ωB97M-V//ωB97X-D3(BJ) predicts that the gas-phase dissociation NiH(dmap)⁺ → NiH + dmap⁺ (rearranged) (dmap: 1-dimethylamino-2-propoxo) (remark: not checked against measurements; the ion is at best metastable) has a dissociation energy at 0 K of -0.10 eV.
ωB97M-V//ωB97X-D3(BJ) gives PCl(NiPr₂)⁻ formation by gas-phase elimination of atomic Cl from PCl₂(NiPr₂)⁻ (remark: not checked against measurements) a dissociation energy at 0 K of 3.01 eV.
ωB97M-V//ωB97X-D3(BJ) gives the gas-phase dissociation Co(CO)2(NO)(NCMe)⁺ → Co(CO)2(NCMe)⁺ (rearranged) + NO (NCMe: acetonitrile) (remark: not checked against measurements; spin-contaminated) a dissociation energy at 0 K of 0.73 eV.
ωB97M-V//ωB97X-D3(BJ) gives the gas-phase dissociation NbCl4(NEtMe)⁺ → NbCl3(NEtMe) + Cl⁺ (remark: not checked against measurements; the ion is at best metastable) a dissociation energy at 0 K of 7.50 eV.